DFT results

[DFT (PBE)] InGaAl2N4 (space group I-4), (100) surface, 11.5 Å film: computed electronic band gap = 0.40 eV
[DFT (r2SCAN)] Ge1 Hf1 O6 Sr2 (space group #225): computed electronic band gap = 5.30 eV
[HSEsol] HfTi3O8 (space group Immm): computed electronic band gap = 3.43 eV
[DFT (PBEsol)] O4 Sn1 W1 (space group #65): computed electronic band gap = 0.00 eV; vs experiment: O4 Sn1 W1 (β, cubic, P213): band gap = 2.6 eV
[DFT (PBEsol)] Cu2 F5 Na3 (space group #139), (110) slab, film 9.5 angstroms in thickness: computed electronic band gap = 0.60 eV
[HSE06@PBE] La2 P2 Te1 Zn1 (space group #187): computed electronic band gap = 1.90 eV
[HSE06@PBE] calcium nitride chloride (space group #164), (11-20) slab, film 5.4 angstroms in thickness: computed electronic band gap = 1.29 eV
[PW91] Al (space group Fm-3m), (311) surface, 10.9 Å film: computed electronic band gap = 0.00 eV; vs experiment: bulk Al (Fm-3m): band gap = 0 eV (a metal, no gap)
[HSE06@PBE] B1 potassium fluoride, (001) slab, film 21.2 angstroms in thickness: computed electronic band gap = 7.18 eV; vs experiment: bulk KF (Fm-3m): band gap = 10.9 eV
[DFT (PBEsol)] In1 O3 Sc1 (space group #148), (0001) slab, film 19.2 angstroms in thickness: computed electronic band gap = 2.98 eV
[HSE06+D3(BJ)] ordered Ga0.6Al0.4P (space group #160), (11-20) slab, film 5.8 angstroms in thickness: computed electronic band gap = 1.17 eV
[HSE06@PBE] baddeleyite (zirconium oxide), (001) slab, film 8.0 angstroms in thickness: computed electronic band gap = 5.82 eV; vs experiment: bulk ZrO2 (monoclinic, P21/c): band gap = 5.83 eV (direct)
[PBE0@PBE] monoclinic gallium sesquisulfide, (010) slab, film 9.5 angstroms in thickness: computed electronic band gap = 3.80 eV; vs experiment: bulk Ga2S3 (Cc): band gap = 3.2 eV
[HSE06@PBE] Ca1 Mg5 O12 W2 (space group #2): computed electronic band gap = 4.55 eV
[DFT (r2SCAN)] Mo1 Re1 S2 Te2 (space group #44), (110) slab, film 10.1 angstroms in thickness: computed electronic band gap = 0.18 eV
[rev-vdW-DF2] boron phosphide (space group #187), nanosheet, 1-layer: computed electronic band gap = 0.92 eV; vs experiment: bulk BP (F-43m): band gap = 2.1 eV